DFT results

According to PET-MAD, in a cluster expansion on structures that the potential relaxed and DFT didn't, Bi2PdZr3Hf3 in P-62m (pair: Hf Zr) has a disordering temperature by a learned potential's cluster expansion of 1290 K, a share of antisites at 1000 K by a learned potential's cluster expansion of 14.4 % and an ordering energy by a learned potential's cluster expansion of 52 meV per atom. At the HSE06 level, Al2O4 in C2/m shows a net moment of 0.00 μB per atom. According to r2SCAN+rVV10, Li11Si6As5Te22 in C2 has an energy above competing phases of 37 meV/atom. At the HSE06 level, Sc2La2SrO7 in I4/mmm shows a calculated least direct gap of 5.07 eV. According to DD-r2SCANH with spin-orbit coupling, wurtzite ZnO has an excess of the least direct gap over the band gap by DD-r2SCANH of 0.00 eV. At the r2SCAN level, Li2BF5 in I4_1/amd shows a density of 2.51 g/cm³, an energy above competing phases of 29 meV/atom and a cohesive energy of 4.86 eV/atom. According to r2SCAN, PrTa3O9 in Cmmm (remark: 4f moments left out) has a net moment of 0.00 μB per atom. At the PBEsol level, Ga2InTlBa in I-4m2 shows a volume of 25.8 Å³ per atom.